Simulation summary

alpha-SnO (space group #129), free-standing 2D crystal, 3L
functional: DFT-LDA
calculated lowest direct bandgap: 1.847 eV
experimental value: bulk SnO (P4/nmm): smallest direct gap 2.27 eV

Al6 As3 P2 Sb1 (space group #157), (10$\bar{1}$0)-oriented surface, 18.1 Å thick film
functional: DFT (PBEsol)
calculated lowest direct bandgap: 1.463 eV

Mo1 Te4 W1 (space group #59)
functional: GLLB-SC
calculated lowest direct bandgap: 1.217 eV

Cl2 Zn1 (space group #166), free-standing 2D crystal, 4L
functional: DFT-LDA
calculated lowest direct bandgap: 3.997 eV